CdB21N21 (P3) by r2SCAN+D4 => formation energy -1.33 eV per atom
Hg2Sb3Br (#15) by r2SCAN+rVV10 => lowest optical vibration at Γ 22 cm⁻¹, highest vibration at Γ, with the longitudinal shift 186 cm⁻¹, mean frequency of the polar vibrations 52 cm⁻¹
RaBiO2Br (C2/m) by DD-r2SCANH with spin-orbit coupling => excess of the least direct gap over the band gap by DD-r2SCANH 0.15 eV
SrPF7 (#90) by r²SCAN => volume 12.9 Å³ per atom